When an In atom (neighbours O at 2.04, 2.08, 2.14, 2.15 and 2.31 Å; nearest metal Ga at 2.97 Å; 2.53 Å from the defect) at an O vacancy holding two H (charge +1; as two H on metals; the missing O was bonded to 2 In, 1 Ga and 1 Zn; nearest metals Ga at 2.1 Å, In at 2.2 Å, Zn at 2.3 Å, In at 2.5 Å and Zn at 3.2 Å) in amorphous InGaZnO4 is calculated with DFT (r2SCAN) (remark: a learned potential made the glass; the structure isn't a minimum in HSE06; this form is never the stable one in HSE06), the net s spin on the atom (in its PAW sphere) is -0.002 electrons, the net p spin on the atom (in its PAW sphere) is -0.002 electrons and the net d spin on the atom (in its PAW sphere) is 0.000 electrons.